## ordered Sn$_{0.25}$Si$_{0.75}$ [Pmmn, no. 59]
PBEsol results
V/N: 23.2 Å³ per atom